Simulation summary

CrAs [P63/mmc], (10-12) surface | DFT-r2SCAN | work function 4.62 eV
cubic molybdenum carbide MoC(100) surface [P213] | DFT-r2SCAN | work function 3.46 eV [experimental value: MoC (phase not stated): work function 3.8 eV]
La2TiN3 [C2/c], (10-1) surface | DFT-r2SCAN | work function 2.18 eV
tetragonal ordered RhIn0.5Al0.5(110) surface [P4/mmm] | r²SCAN+rVV10 | work function 4.69 eV
YZnGaGe [P-3m1], (01-12) surface | DFT-r2SCAN | work function 4.17 eV
hexagonal Ru3Pt2 intermetallic [P63/mmc], (0001) face | DFT-r2SCAN | work function 5.25 eV
monoclinic Sc2Ir3Al9 intermetallic [C2/c], (010) face | DFT-r2SCAN | work function 3.75 eV
tetragonal ordered Hf0.5Ti0.5Al(100) surface [I4/mmm] | DFT-r2SCAN | work function 3.96 eV
tetragonal calcium tin telluride Ca2Sn5Te8(001) surface [P4/mmm] | DFT-r2SCAN | work function 5.12 eV
tetragonal SbTeTi(201) surface [P4/nmm] | DFT-r2SCAN | work function 4.76 eV
trigonal Ga2Ge2N2NaTh2(0001) surface [P-3m1] | r²SCAN+rVV10 | work function 2.82 eV
trigonal vanadium gold carbide V4Au2C3(0001) surface [P-3m1] | DFT-r2SCAN | work function 4.58 eV
orthorhombic AuAl intermetallic [Pnma], (101) face | DFT-r2SCAN | work function 4.78 eV
tetragonal lanthanum palladium silicide La2Pd5Si2(103) surface [P4/mmm] | DFT-r2SCAN | work function 3.50 eV
orthorhombic LiCuAl intermetallic [Imma], (103) face | DFT-r2SCAN | work function 4.02 eV
monoclinic rubidium niobium oxide Rb4Nb9O16(001) surface [C2/m] | DFT-r2SCAN | work function 1.74 eV
tetragonal Zr2Ru4PbSn intermetallic [P4/mmm], (112) face | DFT-r2SCAN | work function 4.09 eV
hexagonal Mg2CoNi3 intermetallic [P63/mmc], (21-30) face | DFT-r2SCAN | work function 3.96 eV
orthorhombic titanium palladium silicide TiPdSi(210) surface [Pnma] | DFT-r2SCAN | work function 4.57 eV
rhombohedral lithium zirconium oxide LiZr2O2(01-18) surface [R-3m] | DFT-r2SCAN | work function 3.02 eV
CuH2S4 [C2/m], (100) surface | r²SCAN+rVV10 | work function 5.18 eV
RhPb [P6/mmm], (0001) surface | r²SCAN+rVV10 | work function 4.20 eV
tetragonal Bi3Cu4O4S4(001) surface [I4/mmm] | r²SCAN+rVV10 | work function 6.15 eV
orthorhombic scandium silicide Sc2Si3(151) surface [Cmcm] | DFT-r2SCAN | work function 4.26 eV